Compound & Space group & Theory & Result \\
\hline
Ge1 Nb2 O6 & Cc, No. 9 & r2SCAN+rVV10 & density 5.20 g/cc; formation energy with respect to competing phases 21 meV per atom; E_coh per atom 6.43 eV/atom \\
Ag1 As1 In2 Te2 & I-4m2, No. 119 & a fit to the RPA's screening (on r2SCAN's bands) & range-separation parameter μ 1.13 Å⁻¹ \\
TlBa2FeO5 & C2/c & r2SCAN+U & total magnetic moment per atom 0.0 μB/atom \\
barium copper arsenide BaCu6As4 & I4/mmm, No. 139 & r2SCAN meta-GGA & density 6.93 g/cc; formation energy with respect to competing phases 41 meV per atom; E_coh per atom 3.63 eV/atom; total density of states (TDOS) at EF 0.42 per eV per atom \\